Relaxed structures from a DFT study of these cases, among others:
- a parallel bilayer of CdI2-type ZnCl2 on PtS2 in AbC AbC stacking; sites lettered from the bottom, anions in capitals, strained to a common lattice
- a parallel bilayer of CdI2-type ZnCl2 on PtS2 in AbC BcA stacking; sites lettered from the bottom, anions in capitals, strained to a common lattice
- a parallel bilayer of CdI2-type ZnCl2 on PtS2 midway between AbC AbC and AbC BcA stacking; sites lettered from the bottom, anions in capitals, strained to a common lattice
- a parallel bilayer of CdI2-type ZnCl2 on PtS2 in AbC CaB stacking; sites lettered from the bottom, anions in capitals, strained to a common lattice
- a parallel bilayer of CdI2-type ZnCl2 on PtS2 sliding from AbC AbC to AbC BcA stacking; sites lettered from the bottom, anions in capitals, strained to a common lattice
- a parallel bilayer of CdI2-type ZnCl2 on PtS2 with its upper layer shifted 1/6 of the cell's long diagonal from AbC CaB stacking; sites lettered from the bottom, anions in capitals, strained to a common lattice
- a parallel bilayer of CdI2-type ZnCl2 on PtS2 with its upper layer shifted 5/12 of the cell's long diagonal from AbC CaB stacking; sites lettered from the bottom, anions in capitals, strained to a common lattice
- a parallel bilayer of CdI2-type ZnCl2 on PtS2 with its upper layer shifted 7/12 of the cell's long diagonal from AbC CaB stacking; sites lettered from the bottom, anions in capitals, strained to a common lattice

They can include metastable forms, forms that only their symmetry keeps from distorting, and reference structures, such as a clean host or a free molecule. Many lattices were held, and may come from another functional.

A free-standing sheet (2 Cl and 1 Zn atoms), relaxed in r2SCAN+rVV10:
3
Lattice="3.0545 -1.7635 0 3.0545 1.7635 0 0 0 17" pbc="T T F"
Cl 0 0 7.13
Zn 2.036 0 8.5
Cl 4.073 0 9.87

A free-standing sheet (2 Cl, 1 Pt, 2 S and 1 Zn atoms), relaxed in r2SCAN+rVV10:
6
Lattice="3.0545 -1.7635 0 3.0545 1.7635 0 0 0 23" pbc="T T F"
S 0 0 7.032
Pt 2.036 0 8.28
S 4.073 0 9.527
Cl 4.073 0 13.228
Zn 0 0 14.598
Cl 2.036 0 15.967

A free-standing sheet (2 Cl, 1 Pt, 2 S and 1 Zn atoms), relaxed in r2SCAN+rVV10 with the layers' lateral shift held:
6
Lattice="3.0545 -1.7635 0 3.0545 1.7635 0 0 0 23" pbc="T T F"
S 0.001 0 7.154
Pt 2.037 0 8.402
S 4.07 0 9.649
Cl 5.105 0 13.106
Zn 1.013 0 14.476
Cl 3.045 0 15.845

A free-standing sheet (2 Cl, 1 Pt, 2 S and 1 Zn atoms), relaxed in r2SCAN+rVV10:
6
Lattice="3.0545 -1.7635 0 3.0545 1.7635 0 0 0 23" pbc="T T F"
S 0 0 7.342
Pt 2.036 0 8.591
S 4.073 0 9.836
Cl 0 0 12.919
Zn 2.036 0 14.287
Cl 4.073 0 15.657

A free-standing sheet (2 Cl, 1 Pt, 2 S and 1 Zn atoms), relaxed in r2SCAN+rVV10 with the layers' lateral shift held:
6
Lattice="3.0545 -1.7635 0 3.0545 1.7635 0 0 0 23" pbc="T T F"
S 0 0 7.306
Pt 2.036 0 8.554
S 4.074 0 9.8
Cl 0.501 0 12.955
Zn 2.549 0 14.324
Cl 4.586 0 15.694

A free-standing sheet (2 Cl, 1 Pt, 2 S and 1 Zn atoms), relaxed in r2SCAN+rVV10 with the layers' lateral shift held:
6
Lattice="3.0545 -1.7635 0 3.0545 1.7635 0 0 0 23" pbc="T T F"
S 0 0 7.283
Pt 2.036 0 8.532
S 4.073 0 9.777
Cl 1.016 0 12.978
Zn 3.055 0 14.346
Cl 5.092 0 15.716

A free-standing sheet (2 Cl, 1 Pt, 2 S and 1 Zn atoms), relaxed in r2SCAN+rVV10 with the layers' lateral shift held:
6
Lattice="3.0545 -1.7635 0 3.0545 1.7635 0 0 0 23" pbc="T T F"
S 0.001 0 7.3
Pt 2.036 0 8.549
S 4.072 0 9.795
Cl 1.53 0 12.961
Zn 3.563 0 14.329
Cl 5.598 0 15.699

A free-standing sheet (2 Cl, 1 Pt, 2 S and 1 Zn atoms), relaxed in r2SCAN+rVV10:
6
Lattice="3.0545 -1.7635 0 3.0545 1.7635 0 0 0 23" pbc="T T F"
S 0 0 7.33
Pt 2.036 0 8.578
S 4.073 0 9.824
Cl 2.036 0 12.931
Zn 4.073 0 14.299
Cl 0 0 15.669

A free-standing sheet (2 Cl, 1 Pt, 2 S and 1 Zn atoms), relaxed in r2SCAN+rVV10 with the layers' lateral shift held:
6
Lattice="3.0545 -1.7635 0 3.0545 1.7635 0 0 0 23" pbc="T T F"
S 6.108 0 7.155
Pt 2.036 0 8.402
S 4.075 0 9.65
Cl 3.041 0 13.105
Zn 5.096 0 14.475
Cl 1.026 0 15.845

A free-standing sheet (2 Cl and 1 Zn atoms), relaxed in rev-vdW-DF2:
3
Lattice="3.0723 -1.7738 0 3.0723 1.7738 0 0 0 17" pbc="T T F"
Cl 0 0 7.12
Zn 2.048 0 8.5
Cl 4.096 0 9.88

A free-standing sheet (2 Cl, 1 Pt, 2 S and 1 Zn atoms), relaxed in rev-vdW-DF2:
6
Lattice="3.0723 -1.7738 0 3.0723 1.7738 0 0 0 23" pbc="T T F"
S 0 0 7.047
Pt 2.048 0 8.296
S 4.096 0 9.544
Cl 4.096 0 13.192
Zn 0 0 14.574
Cl 2.048 0 15.953

A free-standing sheet (2 Cl, 1 Pt, 2 S and 1 Zn atoms), relaxed in rev-vdW-DF2 with the layers' lateral shift held:
6
Lattice="3.0723 -1.7738 0 3.0723 1.7738 0 0 0 23" pbc="T T F"
S 0.001 0 7.175
Pt 2.049 0 8.424
S 4.094 0 9.671
Cl 5.137 0 13.065
Zn 1.019 0 14.446
Cl 3.06 0 15.826

A free-standing sheet (2 Cl, 1 Pt, 2 S and 1 Zn atoms), relaxed in rev-vdW-DF2:
6
Lattice="3.0723 -1.7738 0 3.0723 1.7738 0 0 0 23" pbc="T T F"
S 0 0 7.37
Pt 2.048 0 8.62
S 4.096 0 9.865
Cl 0 0 12.871
Zn 2.048 0 14.25
Cl 4.096 0 15.63

A free-standing sheet (2 Cl, 1 Pt, 2 S and 1 Zn atoms), relaxed in rev-vdW-DF2 with the layers' lateral shift held:
6
Lattice="3.0723 -1.7738 0 3.0723 1.7738 0 0 0 23" pbc="T T F"
S -0.001 0 7.325
Pt 2.047 0 8.575
S 4.098 0 9.821
Cl 0.503 0 12.915
Zn 2.563 0 14.295
Cl 4.615 0 15.675

A free-standing sheet (2 Cl, 1 Pt, 2 S and 1 Zn atoms), relaxed in rev-vdW-DF2 with the layers' lateral shift held:
6
Lattice="3.0723 -1.7738 0 3.0723 1.7738 0 0 0 23" pbc="T T F"
S 0 0 7.3
Pt 2.047 0 8.549
S 4.097 0 9.795
Cl 1.021 0 12.941
Zn 3.073 0 14.321
Cl 5.122 0 15.701

A free-standing sheet (2 Cl, 1 Pt, 2 S and 1 Zn atoms), relaxed in rev-vdW-DF2 with the layers' lateral shift held:
6
Lattice="3.0723 -1.7738 0 3.0723 1.7738 0 0 0 23" pbc="T T F"
S 0.001 0 7.315
Pt 2.048 0 8.564
S 4.096 0 9.811
Cl 1.538 0 12.926
Zn 3.584 0 14.306
Cl 5.631 0 15.685

A free-standing sheet (2 Cl, 1 Pt, 2 S and 1 Zn atoms), relaxed in rev-vdW-DF2:
6
Lattice="3.0723 -1.7738 0 3.0723 1.7738 0 0 0 23" pbc="T T F"
S 0 0 7.337
Pt 2.048 0 8.586
S 4.096 0 9.834
Cl 2.048 0 12.903
Zn 4.096 0 14.283
Cl 0 0 15.663

A free-standing sheet (2 Cl, 1 Pt, 2 S and 1 Zn atoms), relaxed in rev-vdW-DF2 with the layers' lateral shift held:
6
Lattice="3.0723 -1.7738 0 3.0723 1.7738 0 0 0 23" pbc="T T F"
S 6.143 0 7.173
Pt 2.047 0 8.422
S 4.098 0 9.67
Cl 3.058 0 13.067
Zn 5.124 0 14.448
Cl 1.034 0 15.827

A free-standing sheet (2 Cl and 1 Zn atoms), relaxed in optB86b-vdW:
3
Lattice="3.0678 -1.7712 0 3.0678 1.7712 0 0 0 17" pbc="T T F"
Cl 0 0 7.12
Zn 2.045 0 8.5
Cl 4.09 0 9.88

A free-standing sheet (2 Cl, 1 Pt, 2 S and 1 Zn atoms), relaxed in optB86b-vdW:
6
Lattice="3.0678 -1.7712 0 3.0678 1.7712 0 0 0 23" pbc="T T F"
S 0 0 7.05
Pt 2.045 0 8.301
S 4.09 0 9.552
Cl 4.09 0 13.189
Zn 0 0 14.57
Cl 2.045 0 15.95

A free-standing sheet (2 Cl, 1 Pt, 2 S and 1 Zn atoms), relaxed in optB86b-vdW with the layers' lateral shift held:
6
Lattice="3.0678 -1.7712 0 3.0678 1.7712 0 0 0 23" pbc="T T F"
S 0.001 0 7.175
Pt 2.046 0 8.426
S 4.088 0 9.676
Cl 5.13 0 13.065
Zn 1.018 0 14.446
Cl 3.056 0 15.825

A free-standing sheet (2 Cl, 1 Pt, 2 S and 1 Zn atoms), relaxed in optB86b-vdW:
6
Lattice="3.0678 -1.7712 0 3.0678 1.7712 0 0 0 23" pbc="T T F"
S 0 0 7.363
Pt 2.045 0 8.616
S 4.09 0 9.863
Cl 0 0 12.877
Zn 2.045 0 14.256
Cl 4.09 0 15.636

A free-standing sheet (2 Cl, 1 Pt, 2 S and 1 Zn atoms), relaxed in optB86b-vdW with the layers' lateral shift held:
6
Lattice="3.0678 -1.7712 0 3.0678 1.7712 0 0 0 23" pbc="T T F"
S 6.135 0 7.322
Pt 2.044 0 8.574
S 4.092 0 9.822
Cl 0.502 0 12.918
Zn 2.559 0 14.298
Cl 4.608 0 15.678

A free-standing sheet (2 Cl, 1 Pt, 2 S and 1 Zn atoms), relaxed in optB86b-vdW with the layers' lateral shift held:
6
Lattice="3.0678 -1.7712 0 3.0678 1.7712 0 0 0 23" pbc="T T F"
S 0 0 7.296
Pt 2.044 0 8.548
S 4.091 0 9.797
Cl 1.02 0 12.944
Zn 3.069 0 14.323
Cl 5.115 0 15.703

A free-standing sheet (2 Cl, 1 Pt, 2 S and 1 Zn atoms), relaxed in optB86b-vdW with the layers' lateral shift held:
6
Lattice="3.0678 -1.7712 0 3.0678 1.7712 0 0 0 23" pbc="T T F"
S 0.001 0 7.312
Pt 2.045 0 8.564
S 4.09 0 9.813
Cl 1.536 0 12.928
Zn 3.579 0 14.308
Cl 5.622 0 15.687

A free-standing sheet (2 Cl, 1 Pt, 2 S and 1 Zn atoms), relaxed in optB86b-vdW:
6
Lattice="3.0678 -1.7712 0 3.0678 1.7712 0 0 0 23" pbc="T T F"
S 0 0 7.335
Pt 2.045 0 8.587
S 4.09 0 9.836
Cl 2.045 0 12.905
Zn 4.09 0 14.284
Cl 0 0 15.664

A free-standing sheet (2 Cl, 1 Pt, 2 S and 1 Zn atoms), relaxed in optB86b-vdW with the layers' lateral shift held:
6
Lattice="3.0678 -1.7712 0 3.0678 1.7712 0 0 0 23" pbc="T T F"
S 6.134 0 7.173
Pt 2.044 0 8.424
S 4.093 0 9.674
Cl 3.053 0 13.067
Zn 5.117 0 14.448
Cl 1.033 0 15.827

A free-standing sheet (2 Cl and 1 Zn atoms), relaxed in LDA:
3
Lattice="3.03 -1.7494 0 3.03 1.7494 0 0 0 17" pbc="T T F"
Cl 0 0 7.16
Zn 2.02 0 8.5
Cl 4.04 0 9.84

A free-standing sheet (2 Cl, 1 Pt, 2 S and 1 Zn atoms), relaxed in LDA:
6
Lattice="3.03 -1.7494 0 3.03 1.7494 0 0 0 23" pbc="T T F"
S 0 0 7.13
Pt 2.02 0 8.357
S 4.04 0 9.585
Cl 4.04 0 13.188
Zn 0 0 14.53
Cl 2.02 0 15.871

A free-standing sheet (2 Cl, 1 Pt, 2 S and 1 Zn atoms), relaxed in LDA with the layers' lateral shift held:
6
Lattice="3.03 -1.7494 0 3.03 1.7494 0 0 0 23" pbc="T T F"
S 0.001 0 7.257
Pt 2.021 0 8.485
S 4.039 0 9.713
Cl 5.06 0 13.061
Zn 1.007 0 14.402
Cl 3.023 0 15.743

A free-standing sheet (2 Cl, 1 Pt, 2 S and 1 Zn atoms), relaxed in LDA:
6
Lattice="3.03 -1.7494 0 3.03 1.7494 0 0 0 23" pbc="T T F"
S 0 0 7.486
Pt 2.02 0 8.716
S 4.04 0 9.94
Cl 0 0 12.832
Zn 2.02 0 14.173
Cl 4.04 0 15.514

A free-standing sheet (2 Cl, 1 Pt, 2 S and 1 Zn atoms), relaxed in LDA with the layers' lateral shift held:
6
Lattice="3.03 -1.7494 0 3.03 1.7494 0 0 0 23" pbc="T T F"
S 0 0 7.436
Pt 2.019 0 8.665
S 4.041 0 9.891
Cl 0.497 0 12.881
Zn 2.528 0 14.223
Cl 4.55 0 15.564

A free-standing sheet (2 Cl, 1 Pt, 2 S and 1 Zn atoms), relaxed in LDA with the layers' lateral shift held:
6
Lattice="3.03 -1.7494 0 3.03 1.7494 0 0 0 23" pbc="T T F"
S 0 0 7.403
Pt 2.019 0 8.631
S 4.04 0 9.858
Cl 1.007 0 12.915
Zn 3.031 0 14.257
Cl 5.052 0 15.597

A free-standing sheet (2 Cl, 1 Pt, 2 S and 1 Zn atoms), relaxed in LDA with the layers' lateral shift held:
6
Lattice="3.03 -1.7494 0 3.03 1.7494 0 0 0 23" pbc="T T F"
S 0.001 0 7.424
Pt 2.02 0 8.652
S 4.04 0 9.879
Cl 1.517 0 12.894
Zn 3.535 0 14.236
Cl 5.554 0 15.576

A free-standing sheet (2 Cl, 1 Pt, 2 S and 1 Zn atoms), relaxed in LDA:
6
Lattice="3.03 -1.7494 0 3.03 1.7494 0 0 0 23" pbc="T T F"
S 0 0 7.453
Pt 2.02 0 8.682
S 4.04 0 9.909
Cl 2.02 0 12.864
Zn 4.04 0 14.206
Cl 0 0 15.546

A free-standing sheet (2 Cl, 1 Pt, 2 S and 1 Zn atoms), relaxed in LDA with the layers' lateral shift held:
6
Lattice="3.03 -1.7494 0 3.03 1.7494 0 0 0 23" pbc="T T F"
S 6.059 0 7.258
Pt 2.019 0 8.485
S 4.041 0 9.713
Cl 3.022 0 13.06
Zn 5.053 0 14.402
Cl 1.016 0 15.742

A free-standing sheet (2 Cl, 1 Pt, 2 S and 1 Zn atoms), relaxed in r2SCAN+rVV10 with the layers' lateral shift held:
6
Lattice="3.0545 -1.7635 0 3.0545 1.7635 0 0 0 23" pbc="T T F"
S 3.055 1.762 7.225
Pt 2.036 -0.001 8.473
S 4.073 0.003 9.719
Cl 1.016 0.43 13.036
Zn 3.056 0.444 14.406
Cl 5.092 0.449 15.775
